Relaxed structures from a DFT study of the gas-phase abstraction Ru(C2H5)Cp(CO)2 + Br → Ru(CH3CH)Cp(CO)2 + HBr

They can include metastable forms and fragments. Learned potentials proposed many of the starting structures.

The reactants' complex (1 Br, 9 C, 10 H, 2 O and 1 Ru atoms, doublet), relaxed in ωB97X-D3(BJ):
23
pbc="F F F"
Ru -0.455 0.195 -0.071
C 1.687 0.088 -0.107
H 1.996 -0.087 0.935
H 1.931 -0.825 -0.674
C 2.485 1.259 -0.677
H 2.254 1.456 -1.735
H 2.318 2.195 -0.123
H 3.566 1.041 -0.62
C -0.867 -1.033 1.778
H -0.526 -0.748 2.772
C -2.132 -0.702 1.187
H -2.899 -0.064 1.623
C -2.184 -1.291 -0.102
H -2.997 -1.178 -0.816
C -0.952 -1.993 -0.321
H -0.688 -2.569 -1.206
C -0.165 -1.858 0.857
H 0.83 -2.274 1.006
C -0.261 0.714 -1.893
O -0.125 0.953 -2.998
C -0.155 1.906 0.712
O 0.047 2.892 1.242
Br -2.709 1.922 -0.77
